First-principles data

AgBS2O8 (space group P4/ncc) by r2SCAN shifted to the HSE06 gap → direct absorption edge (α = 1 μm⁻¹) 6.47 eV, calculated blueshift of the absorption onset from the bandgap 0.69 eV, direct absorption edge (α = 10 μm⁻¹) 8.30 eV, α_direct at λ = 589 nm 0.00 per μm, η_max of an ideal 0.5 μm thick solar cell (direct transitions only) 0.0 %
ScPdCu (space group I4mm) by r²SCAN → lightness in the CIE L*a*b* color space 66, CIE 1976 a* coordinate -1, colour coordinate b* -6, chroma in the CIE L*a*b* colour space 6
CrVMoO6 (space group P4_2nm) by r2SCAN+U → site-projected magnetic moment of Cr 2.39 μ_B, site-projected magnetic moment of V 0.93 μ_B, site-projected magnetic moment of Mo 0.64 μ_B
Cs2Ce2MgSe6 (space group C2/m) by r2SCAN+rVV10 → number of electrons in occupied 5p states per Cs atom 6.0, barycentre of the filled part of the Cs 5p band referenced to the valence band edge Ev -7.78 eV, number of electrons in occupied 5d states per Ce atom 2.1, number of electrons in occupied 4f states per Ce atom 1.0, barycentre of the filled part of the Ce 4f band referenced to the valence band edge Ev -0.36 eV, number of electrons in occupied 4p states per Se atom 4.7